Computed values

an O-vacancy defect near the SiO₂/Si₀.₅Ge₀.₅(001) interface, Si₀.₅Ge₀.₅ strain-free (d_int = 0.0 Å (in a-SiO₂, from interface #1)) was studied in HISS (remark: one site in one model; one charge is only metastable; the same calculation in HSE06 missed its lab check), where its E_t − E_v (0/-1), Si₀.₅Ge₀.₅ equals 3.79 eV, its E_t − E_v (0/-2), Si₀.₅Ge₀.₅ equals 2.68 eV and its E_t − E_v (-1/-2), Si₀.₅Ge₀.₅ equals 1.56 eV.